{"compound": "AgCd₂AlTe₄", "space_group": "I4̄2m, no. 121", "method": "r2SCAN+rVV10", "modulus of elasticity in shear [GPa]": 15, "elastic modulus [GPa]": 41}
{"compound": "Mg2Ir6B", "space_group": "Fm-3m", "method": "r2SCAN", "modulus of elasticity in shear [GPa]": 109, "elastic modulus [GPa]": 285}
{"compound": "rock-salt LiBr", "space_group": "Fm-3m", "lab value": "shear modulus = 14.7 GPa (rock salt, 300 K, Hill average of single-crystal elastic constants, ultrasonic pulse), Young's modulus = 37.67 GPa (NaCl structure, polycrystal, 298 K, Voigt-Reuss-Hill average of single-crystal constants, from single-crystal elastic constants)", "method": "r2SCAN", "modulus of elasticity in shear [GPa]": 19, "elastic modulus [GPa]": 46}
{"compound": "Ca₂Al₃Si", "space_group": "R3̄m, no. 166", "method": "r2SCAN", "modulus of elasticity in shear [GPa]": 50, "elastic modulus [GPa]": 119}
{"compound": "Y₂Ir", "space_group": "Pnma, no. 62", "method": "r2SCAN", "modulus of elasticity in shear [GPa]": 17, "elastic modulus [GPa]": 48}
{"compound": "CaCd2P2", "space_group": "P-3m1", "method": "r2SCAN+rVV10", "modulus of elasticity in shear [GPa]": 39, "elastic modulus [GPa]": 98}
{"compound": "LuMn2Si2", "space_group": "I4/mmm", "method": "r2SCAN", "modulus of elasticity in shear [GPa]": 88, "elastic modulus [GPa]": 216}
{"compound": "MoRu₂", "space_group": "C2/m, no. 12", "method": "r2SCAN", "modulus of elasticity in shear [GPa]": 147, "elastic modulus [GPa]": 380}
{"compound": "silver orthothiophosphate", "space_group": "Pmn2₁, no. 31", "method": "r2SCAN", "modulus of elasticity in shear [GPa]": 11, "elastic modulus [GPa]": 32}
{"compound": "LiCoCrO₄", "space_group": "Imma, no. 74", "method": "r2SCAN+U", "modulus of elasticity in shear [GPa]": 76, "elastic modulus [GPa]": 194}
{"compound": "Na₆CeO₅", "space_group": "Cmcm, no. 63", "method": "r2SCAN", "modulus of elasticity in shear [GPa]": 28, "elastic modulus [GPa]": 73}
{"compound": "Ba3MgTaNbO9", "space_group": "P3m1", "method": "r2SCAN", "modulus of elasticity in shear [GPa]": 89, "elastic modulus [GPa]": 221}